Calculated properties

an NMR calculation (GIPAW in r2SCAN-L, calibrated on measured shifts) run on dolomite (calcium magnesium carbonate), element: C finished: average carbon-13 chemical shift = 166.9 ppm